Calculated properties

CoTeI [Pmmn, no. 59] was studied in DFT-LDA (remark: without LO-TO splitting), where its ω_max(Γ) equals 256 cm⁻¹. Within PET-MAD-S 1.6 (machine-learned potential), Cs₃RbAu₄ [Pm-3m, no. 221] (remark: without LO-TO splitting) is found to have an ω_max(Γ) of 66 cm⁻¹.